Calculations on Sr2AgUS5 (Cmc21) with r²SCAN+rVV10 yield a mean energy of the filled sulfur 3p states measured from the valence band edge of -2.50 eV.
With r²SCAN, we obtain for Sc3Ru2PdSn3 (P-62m) a Fermi-level DOS including spin-orbit effects of 0.73 per eV per atom.
Calculations on GeO (P212121) with r²SCAN with spin–orbit coupling yield a spin splitting ΔE_VB of 2 meV and a SOC-induced conduction-band spin splitting of 0.00 meV.
Calculations on Na2AgUCl8 (P2/m) with r²SCAN+U yield an average net Bader charge per Na atom of 0.90 e, an average net Bader charge per Ag atom of 0.61 e, an average net Bader charge per U atom of 2.54 e and an average net Bader charge per Cl atom of -0.62 e.
Calculations on Dy2O2Te (I4/mmm) with HSE (remark: 4f levels left out) yield a calculated E_g of 1.68 eV.
Calculations on Sr2TeI2 (P-3m1) with r²SCAN+rVV10 yield a calculated E_g of 3.08 eV.
With r²SCAN+rVV10, we obtain for C9H11FN6O2 (P-1) an energy above hull (E_hull) of 151 meV per atom, a cohesive energy per atom of 4.85 eV/atom and a theoretical density of 1.61 g/cm^3.
With r²SCAN, we obtain for Pd9GaSn2 (I4mm) a Fermi-level DOS including spin-orbit effects of 0.38 per eV per atom.